NiPtSi (F-43m) was studied in GGA-PBEsol, where its N(E) within ~0.2 eV of E_F equals 0.515 states/eV per atom, its mean Fermi velocity ⟨v_F⟩ equals 5.594 10⁵ m/s, its arithmetic mean of the Voigt and Reuss shear moduli equals 46.61 GPa, its modulus of elasticity (Hill average) equals 130.2 GPa, its elastic constant C11 equals 251.5 GPa and its elastic constant C12 equals 190.5 GPa. Within r²SCAN+SOC, Ba3MgAg2 (P4/mmm) is found to have a N(E) within ~0.4 eV of E_F of 0.883 states/eV per atom. strontium hexafluorogermanate (Fm-3m) was studied in LDA (remark: doubtful), where its hole conductivity effective mass (directional harmonic mean) equals 6.731 mₑ. Within r²SCAN, TaNi (P4/nmm) is found to have an atomic volume of 14.3 Å3/atom.